DFT results

With vdW-DF3-opt2, we obtain for the neutral W vacancy (next to 3 Nb and 5 W) in W2Nb (P-3m1) (36-atom supercell, Nb-rich conditions) (remark: doubtful: it includes the strain energy of another functional's geometry) an energy of formation of 4.05 eV. Calculations on Pd-site Ca (4-fold site) in Pd2Si (P31m) (1 out of 18) with DFT (r2SCAN) yield a substitution energy of 1.81 eV. With r2SCAN+SOC, we obtain for the (110) PbSrSe2 surface (P4/mmm) (t_film = 9.2 Å) a calculated minimum vertical band gap of 0.505 eV. With DFT (r2SCAN), we obtain for Sn-site Co in Ruddlesden-Popper SnBa2O4 (I4/mmm) (1 out of 5) an a of 4.131 angstrom, a unit-cell parameter c of 13.28 angstrom, a mean distance between the dopant and its 6 nearest neighbours of 1.996 angstrom and a per-atom volume change ΔV/V0 of -1.605 %. Calculations on the (110) AlGaInP3 surface (Cmc21) (t_film = 7.7 Å) with r2SCAN+D3(BJ) yield an E_vac − E_CBM of 3.63 eV. Calculations on the (110) surface of NiCu3 (P4/mmm) (3.5 Å film) with r2SCAN+SOC yield a net spin moment of 0.16 μB/atom. With SevenNet-l3i5 (machine-learned potential), we obtain for ordered Y2NiAl0.25Ga0.75 (I4/mmm) a highest Gamma-point phonon wavenumber of the calculated cell of 242.6 cm⁻¹ and a formation energy referenced to the P4/mmm phases of Y2NiGa and Y2NiAl of -0.988 meV atom⁻¹. Calculations on CrGa2ScO6 (R3) with mBJ yield a net spin moment of 0.30 μB/atom. With r2SCAN+rVV10, we obtain for the neutral Ni vacancy in AlNiRuMn (F-43m) (32 atoms per supercell) a DOS within ~0.4 eV of EF of 0.591 states/eV per atom, a spin polarization ratio near the Fermi energy of 57.12 %, a total magnetization of the cell of 32.44 Bohr magnetons and a highest spin magnetic moment among all atomic sites of 3.581 Bohr magnetons. Calculations on RuW2Ta3 (P4/mmm) with MS-B86bl yield a DOS within ~0.2 eV of EF of 0.525 states/eV per atom. With DFT (PBEsol), we obtain for PbSn3Ir (Aem2) a formation energy per atom of -0.15 eV atom⁻¹. With hybrid DFT (HSE06), we obtain for Zr-site Ta (site 2 of 2) in Zr3Y4O12 (P-1) (1 out of 6) a substitution energy of 3.22 eV. With DFT (r2SCAN), we obtain for Pd2Co5Fe (P3m1) a net spin moment of 1.56 μB/atom. With DFT (PBEsol), we obtain for Ge-site Co in chalcopyrite ZnGeP2 (1 out of 8) (remark: doubtful: the moment doesn't fit the electron count, so bands are partly filled on this k-mesh) a total magnetization of the cell of 0.779 Bohr magnetons and a highest spin magnetic moment among all atomic sites of 0.455 Bohr magnetons. Calculations on FeMn3C4 (Pmm2) with hybrid DFT (HSE06) (remark: doubtful: the cell isn't fully relaxed) yield a net spin moment of 1.50 μB/atom. Calculations on the (001) Al2CoHf surface (Cmcm) (t_film = 16.5 Å) with mBEEF (remark: doubtful: it includes the strain energy of another functional's geometry) yield an E_surf of 2.19 J/m^2. Calculations on the (100) CuAg2Au5 surface (I4/mmm) (t_film = 6.0 Å) with DFT (r2SCAN) yield an average nearest-neighbor distance ⟨dNN⟩ of 2.796 angstrom, a distance between the top and bottom atomic planes of the slab of 4.160 angstrom and a separation of the closest pair of atoms of 2.716 angstrom. With DFT (PBEsol), we obtain for the (110) ZnPdMg3 surface (C2/m) (t_film = 8.7 Å) an E_vac − EF of 3.56 eV. Calculations on the (100) CoHfSi surface (P4/nmm) (t_film = 9.2 Å) with hybrid DFT (HSE06) yield a calculated band-gap energy of 0.00 eV. Calculations on Cu-site Cd (next to 4 Au, 4 Cu and 4 Zn) in Zn3Cu3Au2 (Pmmm) (1 out of 12) with BEEF-vdW (remark: doubtful: it includes the strain energy of another functional's geometry) yield a substitution energy of 0.25 eV. Calculations on Sn2Ti6O (Fm-3m) with DFT (r2SCAN) yield a DOS within ~0.4 eV of EF of 1.081 states/eV per atom. With HSE12, we obtain for La6AlSb2 (P-62m) a DOS within ~0.2 eV of EF of 0.850 states/eV per atom. Calculations on Mg2LaPt (Cmcm) with hybrid DFT (HSE06) yield a DOS within ~0.4 eV of EF of 0.456 states/eV per atom. With DFT (r2SCAN), we obtain for Si substituting for In in Mg2Ni3In3 (P63/mcm) (1 in 12) a substitution energy of -0.36 eV.